{"compound": "Co7 Nb1", "space_group": "No. 225", "system": "Ta at the Nb position (TaNb), 1 in every 4 substituted", "method": "r2SCAN meta-GGA", "lattice parameter a [Å]": 7.168, "⟨dNN⟩ (dopant site, 12-fold coordination) [Å]": 2.534, "volume change per atom [%]": -0.058}
{"compound": "D022 WNi₃", "system": "(100) face, 7.1 Å thin film", "method": "mBEEF", "E_vac − EF [eV]": 4.98}
{"compound": "RuCo2Cu", "space_group": "P4/mmm", "system": "neutral Ru vacancy, 32-atom cell, from the pure elements", "method": "MACE-MPA-0 (machine-learned potential)", "formation enthalpy [eV]": 0.97}
{"compound": "S1 Zr3", "space_group": "No. 63", "system": "(010) face, 15.0 Å thin film", "method": "HSE06 hybrid DFT", "theoretical energy band gap [eV]": 0.00}
{"compound": "B1 Cl2 H8 In1 Na4 O8", "space_group": "No. 115", "method": "SevenNet-l3i5 (machine-learned potential)", "bulk modulus B [GPa]": 33}
{"compound": "Al1 Li1 Mo2 O8", "space_group": "No. 2", "system": "Ta at the Mo position (TaMo) (site 1 of 2), 1 in every 8 substituted", "method": "PBEsol+U", "cell spin magnetic moment [μ_B]": 1, "largest local spin magnetic moment μ_spin [μ_B]": 0.660}
{"compound": "RuCo2NiAl4", "space_group": "P4/mmm", "method": "r2SCAN meta-GGA", "magnetization M [μ_B/atom]": 0.11}
{"compound": "Cu2 Mg1 Se4 Si1", "space_group": "No. 121", "system": "(100) face, 5.7 Å thin film", "method": "HSE06 hybrid DFT", "remark": "doubtful: the cells may differ in a second way, such as a distortion that only some of them made, so their differences needn't come from the stated change", "electron affinity χ [eV]": 2.72}
{"compound": "cotunnite HfO₂", "system": "Au at the Hf position (AuHf), 1 in every 8 substituted", "method": "DD-RSH-CAM", "theoretical ε(lowest unoccupied) − ε(highest occupied) [eV]": 2.682, "cell spin magnetic moment [μ_B]": 1, "largest local spin magnetic moment μ_spin [μ_B]": 0.431}
{"compound": "MgSc3Au2", "space_group": "P4/mmm", "system": "neutral Au-on-Sc antisite (14-fold site), 54-atom cell", "method": "rMS-RPBEl", "electronic density of states near the Fermi level (within about 0.4 eV) [states/eV per atom]": 0.717}
{"compound": "Cu4 Ni2 Y1", "space_group": "No. 139", "system": "(101) face, 3.8 Å thin film", "method": "HSE06 hybrid DFT", "electronic density of states near the Fermi level (within about 0.2 eV) [states/eV per atom]": 0.297}
{"compound": "O4 V2 Zn1", "space_group": "No. 160", "system": "neutral O monovacancy (v(O)) (site 4 of 4), 28-atom simulation cell", "method": "r²SCAN+D3(BJ)-ATM", "cell spin magnetic moment [μ_B]": 16, "largest local spin magnetic moment μ_spin [μ_B]": 1.663}
{"compound": "Ag2Al", "space_group": "P-62m", "system": "neutral Al vacancy (site 1 of 2), 27-atom cell, Al-rich", "method": "r2SCAN meta-GGA", "remark": "doubtful", "formation enthalpy [eV]": 0.35}
{"compound": "Sb1 Ti3", "space_group": "No. 140", "method": "DFT (PBEsol)", "heat of formation [eV per atom]": -0.38}
{"compound": "Ag3Cu7", "space_group": "P4mm", "system": "(110) surface, 7.7 Å film", "method": "r2SCAN meta-GGA", "mean nearest-neighbour distance [Å]": 2.505, "separation of the film's two opposite outermost atomic planes [Å]": 6.171, "shortest interatomic distance [Å]": 2.392}
{"compound": "Ca1 Mg1 O8 Ti4", "space_group": "No. 38", "method": "DFT (PBEsol)", "heat of formation [eV per atom]": -2.98}
{"compound": "C5 Mo1 Ta2 Zr2", "space_group": "No. 44", "method": "r²SCAN+SOC", "electronic density of states near the Fermi level (within about 0.4 eV) [states/eV per atom]": 0.330}
{"compound": "As1 Nb4 Ni1", "space_group": "No. 124", "method": "HSE06 hybrid DFT", "remark": "doubtful: it includes the strain energy of another functional's geometry", "heat of formation [eV per atom]": -0.35}
{"compound": "δ-AuSn", "system": "vanadium at the Au position, 1 in every 16 substituted", "method": "HISS", "spin polarization P close to the Fermi level [%]": -2.47, "largest local spin magnetic moment μ_spin [μ_B]": 2.861}
{"compound": "Mo1 Zr5", "space_group": "No. 123", "system": "(110) face, 7.0 Å thin film", "method": "r2SCAN meta-GGA", "E_vac − EF [eV]": 4.11}
{"compound": "Bi1 Ca1 O3", "space_group": "No. 14", "system": "(010) face, 9.0 Å thin film", "method": "r²SCAN+D3(BJ)", "surface energy σ [J/m^2]": 0.95}
{"compound": "Ni4 Zn1", "system": "(110) thin film, ≈12-Å-thick layer, film plane {210} in the underlying cubic frame, outermost Ni exchanged for Co", "method": "DFT (PBEsol)", "mean nearest-neighbour distance [Å]": 2.408, "thickness d from the bottommost to the topmost atom [Å]": 10.72, "separation between a replacement atom and the closest atom in the rest of the thin film [Å]": 2.337}
{"compound": "ordered Sn₀.₅Ge₀.₅O₂", "space_group": "No. 109", "system": "(100) face, 9.8 Å thin film", "method": "r²SCAN+D3(BJ)", "remark": "doubtful: the cell isn't fully relaxed", "ionization potential [eV]": 7.41}
{"compound": "Cd1 Rb2 Sn1 Te4", "space_group": "No. 121", "system": "neutral interstitial F (Fᵢ), 32-atom supercell, elemental reference states", "method": "DFT-LDA", "remark": "doubtful: it includes the strain energy of another functional's geometry", "formation enthalpy [eV]": -2.30}